crystal	case	method	remark	initial-state O 1s core-level binding energy shift relative to the O average in the defect-free film [eV]	defect-induced initial-state shift in the O 1s binding energy of the same atom [eV]
amorphous phase of InGaZnO4 (3 K/ps quench)	O atom (bonded to 1 In, 2 Ga and 1 Zn; 3.32 Å from the defect) at interstitial H (charge +1; as a hydroxyl; nearest metals Ga at 2.5 Å, In at 2.7 Å, Ga at 2.9 Å, In at 3.1 Å and Zn at 3.1 Å)	r2SCAN	not checked against measurements; a learned potential made the glass; without the cell's charged background, about 0.2 eV higher per unit of positive charge; with the core hole its sign may differ	0.31	0.38
non-crystalline In-Ga oxide of metal composition In:Ga = 1:5	O atom (bonded to 1 In and 2 Ga; 3.34 Å from the defect) at an O vacancy holding two H (charge +2; as one H on metal and a hydroxyl; the missing O was bonded to 3 Ga; nearest metals Ga at 1.9 Å, Ga at 2.2 Å, Ga at 2.3 Å, In at 3.5 Å and Ga at 3.7 Å)	r2SCAN	not checked against measurements; a learned potential made the glass; without the cell's charged background, about 0.2 eV higher per unit of positive charge; with the core hole its sign may differ	-0.03	0.14